AM05 gives the N$_{O}$ defect in rhombohedral GaCrB$_{2}$O$_{6}$ in R$\bar{3}$, No. 148 (1/24 substitution) a calculated HOMO-LUMO energy gap ΔE$_{HL}$ of 0.458 eV. rVV10 gives the V$_{O}^{×}$ defect in monoclinic MoOCl$_{3}$ in P2$_{1}$/c, No. 14 (periodic cell with 40 atoms) a calculated HOMO-LUMO energy gap ΔE$_{HL}$ of 0.257 eV. HSE06 predicts that the Ti$_{Mo}$ defect in Chevrel-phase Mo$_{3}$Te$_{4}$ (1/12 substitution) has a calculated HOMO-LUMO energy gap ΔE$_{HL}$ of 0.000 eV. GFN1-xTB (tight binding) predicts that Ge15Si in Fmm2 has a calculated HOMO-LUMO energy gap ΔE$_{HL}$ of 0.000 eV.